DFT results

Compound & Case & Functional & Remark & IR band intensity per simulation cell (electric field along the surface normal) [km/mol] \\
\hline
alpha-cristobalite SiO$_{2}$ (101) surface carrying 4.9 × 10¹⁴ single silanols/cm² & band of the umbrella of CH3 bonded to C (mixed with the wag of CH2 bonded to C and O; 2 modes per cell) at the reacting site after the step O-H* + SiMe3(OEt) → O-SiMe2(OEt)* + CH4, simulation cell of 1.6 nm² & DFT-PBEsol & not checked against measurements; the product may have lower forms & 1.0 \\